First-principles data

| Compound | Symmetry | Case | Functional | Remark | Result |
|---|---|---|---|---|---|
| NiSi | Pnma | free-standing (001) slab, 0.84 nm thick,, 12 atomic layers thick, terminated on each side by Si 0.59 Å above the next Ni plane before relaxation, ordered top-side F adsorption at 5.9×10¹⁴ atoms/cm², [010] transport at 300 K | RPBE on rescaled r2SCAN geometries | not checked against measurements | Sharvin conductance per unit width 6.19 G₀/nm; Sharvin conductance per unit cross section GSh/A 0.565 ×10¹⁵ S/m²; area-normalized ballistic conductance relative to bulk 1.00; conductivity relative to bulk at the same constant relaxation time 0.816 |
| the gas-phase dissociative electron attachment e⁻ + GeOBr2 → GeBr2⁻ + O | - | - | ωB97M-V//ωB97X-D3(BJ) | not checked against measurements | 0 K thermochemical limit for the reaction 1.62 eV |